Calculations on monoclinic Pb2O(OH)I (space group C2/m, #12) with HSE06 yield a calculated minimum vertical gap between the valence and conduction bands of 2.89 eV, a calculated band gap including spin-orbit coupling of 2.50 eV and a calculated smallest same-k valence-to-conduction gap with SOC of 2.54 eV.
Calculations on orthorhombic Cs2Pd3US6 (space group Fmmm, #69) with HSE06 yield a calculated minimum vertical gap between the valence and conduction bands of 1.77 eV.
With r²SCAN, we obtain for rhombohedral La3Zn2Sb3O14 (space group R-3m, #166) a calculated minimum vertical gap between the valence and conduction bands of 2.95 eV and a calculated band gap including spin-orbit coupling of 2.95 eV.
Calculations on orthorhombic Ga2Al2As2O9 (space group Pbam, #55) with HSE06 yield a calculated minimum vertical gap between the valence and conduction bands of 5.10 eV and a calculated band gap including spin-orbit coupling of 4.99 eV.
With HSE06, we obtain for elpasolite Cs2NaLaF6 a calculated minimum vertical gap between the valence and conduction bands of 8.98 eV and a calculated band gap including spin-orbit coupling of 8.72 eV.
With HSE06, we obtain for Tl3CrSb2Se6 (space group C2/m) a calculated minimum vertical gap between the valence and conduction bands of 0.86 eV and a calculated band gap including spin-orbit coupling of 0.54 eV.
Calculations on orthorhombic MnScGaS4 (space group Pnma, #62) with HSE06 yield a calculated minimum vertical gap between the valence and conduction bands of 2.26 eV.
With r²SCAN+U, we obtain for monoclinic LaMo2O6 (space group P2_1, #4) a calculated minimum vertical gap between the valence and conduction bands of 1.58 eV.
With r²SCAN+rVV10, we obtain for monoclinic BaSrGeSe4 (space group P2_1/m, #11) a calculated minimum vertical gap between the valence and conduction bands of 1.96 eV.
Calculations on monoclinic trisodium niobate (Na3NbO4) (space group P2/c, #13) with HSE06 yield a calculated minimum vertical gap between the valence and conduction bands of 5.62 eV and a calculated band gap including spin-orbit coupling of 5.56 eV.
Calculations on triclinic C32H37BrO5 (space group P1, #1) with HSE06 yield a calculated minimum vertical gap between the valence and conduction bands of 3.86 eV and a calculated band gap including spin-orbit coupling of 3.82 eV.
With HSE06, we obtain for ScPS (space group Pnma) a calculated minimum vertical gap between the valence and conduction bands of 0.89 eV, a calculated band gap including spin-orbit coupling of 0.06 eV and a calculated smallest same-k valence-to-conduction gap with SOC of 0.88 eV.
Calculations on monoclinic C4H16In2N2Sb2Se7 (space group C2/c, #15) with r²SCAN+rVV10 yield a calculated minimum vertical gap between the valence and conduction bands of 2.54 eV and a calculated band gap including spin-orbit coupling of 2.43 eV.
Calculations on Tl2MnBr5 (space group Cm) with HSE06 yield a calculated minimum vertical gap between the valence and conduction bands of 1.33 eV and a calculated band gap including spin-orbit coupling of 1.16 eV.
Calculations on monoclinic CaCuPtO4 (space group C2/c, #15) with HSE06 yield a calculated minimum vertical gap between the valence and conduction bands of 3.07 eV and a calculated band gap including spin-orbit coupling of 2.80 eV.
With HSE06, we obtain for triclinic C18H16N2O6 (space group P-1, #2) a calculated minimum vertical gap between the valence and conduction bands of 3.27 eV and a calculated band gap including spin-orbit coupling of 3.27 eV.
With HSE06, we obtain for tetragonal Rb2BaLaF8 (space group I-4m2, #119) a calculated minimum vertical gap between the valence and conduction bands of 0.26 eV.
With HSE06, we obtain for tetragonal ordered Mg0.25Hg0.75Te (space group I-42m, #121) a calculated minimum vertical gap between the valence and conduction bands of 0.80 eV, a calculated band gap including spin-orbit coupling of 0.50 eV and a calculated smallest same-k valence-to-conduction gap with SOC of 0.50 eV.
With HSE06, we obtain for monoclinic KNaZrS3 (space group C2/c, #15) a calculated minimum vertical gap between the valence and conduction bands of 3.03 eV and a calculated band gap including spin-orbit coupling of 2.80 eV.
Calculations on Mn(H2PO4)2·4H2O (space group P-1) with r²SCAN+U+rVV10 yield a calculated minimum vertical gap between the valence and conduction bands of 4.28 eV.
Calculations on trigonal Cs3Ca2HgF9 (space group P-3m1, #164) with HSE06 yield a calculated minimum vertical gap between the valence and conduction bands of 5.84 eV, a calculated band gap including spin-orbit coupling of 5.68 eV and a calculated smallest same-k valence-to-conduction gap with SOC of 5.73 eV.
Calculations on monoclinic PbLuF5 (space group C2/c, #15) with HSE06 yield a calculated minimum vertical gap between the valence and conduction bands of 6.75 eV, a calculated band gap including spin-orbit coupling of 6.02 eV and a calculated smallest same-k valence-to-conduction gap with SOC of 6.25 eV.
With HSE06, we obtain for orthorhombic (NH4)2Se2 (space group Amm2, #38) a calculated minimum vertical gap between the valence and conduction bands of 2.20 eV and a calculated band gap including spin-orbit coupling of 1.36 eV.
Calculations on C18H21N (space group P-1) with HSE06 yield a calculated minimum vertical gap between the valence and conduction bands of 5.34 eV and a calculated band gap including spin-orbit coupling of 5.30 eV.
With r²SCAN, we obtain for Ag7PSe6 (space group P213) a calculated minimum vertical gap between the valence and conduction bands of 0.84 eV.
With HSE06, we obtain for tetragonal Rb4IrO5 (space group I4, #79) a calculated minimum vertical gap between the valence and conduction bands of 2.43 eV.
With HSE06, we obtain for Mn2PaTaO8 (space group Imm2) a calculated minimum vertical gap between the valence and conduction bands of 1.90 eV and a calculated band gap including spin-orbit coupling of 1.77 eV.
With HSE06, we obtain for SbAsO4 (space group P21/c) a calculated minimum vertical gap between the valence and conduction bands of 4.50 eV, a calculated band gap including spin-orbit coupling of 4.20 eV and a calculated smallest same-k valence-to-conduction gap with SOC of 4.46 eV.
With HSE06, we obtain for cubic NbRuAs (space group F-43m, #216) a calculated minimum vertical gap between the valence and conduction bands of 2.45 eV and a calculated band gap including spin-orbit coupling of 1.03 eV.
Calculations on cubic Rb2YNpO6 (space group Fm-3m, #225) with r²SCAN yield a calculated minimum vertical gap between the valence and conduction bands of 1.40 eV and a calculated band gap including spin-orbit coupling of 1.07 eV.
With HSE06, we obtain for monoclinic ordered K1.5Na0.5SnO3 (space group C2/m, #12) a calculated minimum vertical gap between the valence and conduction bands of 4.51 eV, a calculated band gap including spin-orbit coupling of 4.34 eV and a calculated smallest same-k valence-to-conduction gap with SOC of 4.51 eV.
Calculations on rhombohedral Pb2SeBr2 (space group R-3m, #166) with HSE06 yield a calculated minimum vertical gap between the valence and conduction bands of 2.00 eV, a calculated band gap including spin-orbit coupling of 1.45 eV and a calculated smallest same-k valence-to-conduction gap with SOC of 1.45 eV.